Within r2SCAN, YNiRhB2C in I-4m2 is found to have a minimum boron–carbon bond distance d_min of 1.50 Å, a minimum nickel–boron bond distance d_min of 2.13 Å, a minimum rhodium–boron bond distance d_min of 2.13 Å and a minimum yttrium–carbon bond distance d_min of 2.55 Å.
Within r2SCAN, MnRh4Zn2Ge in P4/mmm is found to have a minimum rhodium–germanium bond distance d_min of 2.57 Å, a minimum rhodium–zinc bond distance d_min of 2.57 Å and a minimum manganese–rhodium bond distance d_min of 2.63 Å.